Q: What does r2SCAN give for Si substituting for Ni at the Σ5 (210)[001] symmetric tilt grain boundary in CsCl-type NiAl (2.73 solute atoms per nm²)?
A: The minimum Si-Ni distance is 2.27 Å, the minimum Si-Al distance is 2.51 Å, the silicon solute charge by Bader partitioning is -0.94 e and the grain boundary expansion relative to the clean boundary, measured along the boundary normal is 0.07 Å.